Calculated properties

Compound	System	Method	Remark	Maximum total ionisation cross section by electron impact [Å²]
gaseous AsOI	name: iodooxoarsenic	binary-encounter-Bethe (BEB) theory on G0W0 levels//ωB97X-D3(BJ)	this method missed its lab check	10.5